First-principles data

DFT (r2SCAN) predicts that Sc4Ru3Al in R-3m has a field gradient Vzz (Al) of -0.34 ×10²¹ V/m², a field gradient's asymmetry (Al) of 0.00, a quadrupole coupling size (Al) of 1.21 MHz and a highest NQR line (Al) of 0.364 MHz.
r2SCAN+rVV10 gives Tl3NpSb2Se6 in C2/m a field gradient Vzz (Sb) of -2.83 ×10²¹ V/m², a field gradient's asymmetry (Sb) of 0.20, a quadrupole coupling size (Sb) of 37.1 MHz and a highest NQR line (Sb) of 11.1 MHz.
DFT (r2SCAN) predicts that NpAl2 in Fd-3m has a field gradient Vzz (Al) of 1.23 ×10²¹ V/m², a field gradient's asymmetry (Al) of 0.00, a quadrupole coupling size (Al) of 4.36 MHz and a highest NQR line (Al) of 1.31 MHz.
DFT (r2SCAN) predicts that Sr2InAlS5 in Cmc21 has a field gradient Vzz (In) of 3.45 ×10²¹ V/m², a field gradient's asymmetry (In) of 0.10, a quadrupole coupling size (In) of 64.4 MHz, a highest NQR line (In) of 10.7 MHz, a field gradient Vzz (Al) of -1.28 ×10²¹ V/m² and a field gradient's asymmetry (Al) of 0.79.
DFT (r2SCAN) predicts that Fe12NiGe3 in Pm-3m has a field gradient Vzz (Ni) of 0.00 ×10²¹ V/m², a field gradient Vzz (Ge) of -1.22 ×10²¹ V/m², a field gradient's asymmetry (Ge) of 0.00, a quadrupole coupling size (Ge) of 5.78 MHz and a highest NQR line (Ge) of 0.963 MHz.
r2SCAN+rVV10 predicts that CsTlHI3 in Cmcm has a field gradient Vzz (Cs) of 4.46 ×10²¹ V/m², a field gradient's asymmetry (Cs) of 0.60, a quadrupole coupling size (Cs) of 0.370 MHz, a highest NQR line (Cs) of 0.076 MHz, a field gradient Vzz (Tl) of -19.4 ×10²¹ V/m² and a field gradient's asymmetry (Tl) of 0.18.
DFT (r2SCAN) gives YScAu6 in C2/m a field gradient Vzz (Y) of 2.28 ×10²¹ V/m², a field gradient's asymmetry (Y) of 0.48, a field gradient Vzz (Sc) of -0.62 ×10²¹ V/m², a field gradient's asymmetry (Sc) of 0.26, a quadrupole coupling size (Sc) of 3.32 MHz and a highest NQR line (Sc) of 0.707 MHz.
DFT (r2SCAN) gives Ca5InSn4 in P4/mmm a field gradient Vzz (In) of -16.7 ×10²¹ V/m², a field gradient's asymmetry (In) of 0.00, a quadrupole coupling size (In) of 312 MHz and a highest NQR line (In) of 52.0 MHz.
DFT (r2SCAN) predicts that Sc2GeAs in Cmcm has a field gradient Vzz (Ge) of -10.8 ×10²¹ V/m², a field gradient's asymmetry (Ge) of 0.36, a quadrupole coupling size (Ge) of 51.0 MHz, a highest NQR line (Ge) of 8.41 MHz, a field gradient Vzz (As) of -3.57 ×10²¹ V/m² and a field gradient's asymmetry (As) of 0.06.
r2SCAN+rVV10 gives TcCl2F5 in P-1 a field gradient Vzz (Tc) of 7.29 ×10²¹ V/m², a field gradient's asymmetry (Tc) of 0.43, a quadrupole coupling size (Tc) of 22.7 MHz, a highest NQR line (Tc) of 3.73 MHz, a field gradient Vzz (Cl) of 54.3 ×10²¹ V/m² and a field gradient's asymmetry (Cl) of 0.06.
r2SCAN+rVV10 predicts that Rb2Y2SnS6 in C2/m has a field gradient Vzz (Rb) of -6.25 ×10²¹ V/m², a field gradient's asymmetry (Rb) of 0.14, a quadrupole coupling size (Rb) of 20.2 MHz, a highest NQR line (Rb) of 10.1 MHz, a field gradient Vzz (Y) of 2.72 ×10²¹ V/m² and a field gradient's asymmetry (Y) of 0.01.
r2SCAN+rVV10 predicts that IrSbXeF12 in Cc has a field gradient Vzz (Sb) of 15.2 ×10²¹ V/m², a field gradient's asymmetry (Sb) of 0.08, a quadrupole coupling size (Sb) of 200 MHz, a highest NQR line (Sb) of 60.0 MHz, a field gradient Vzz (Xe) of 253 ×10²¹ V/m² and a field gradient's asymmetry (Xe) of 0.01.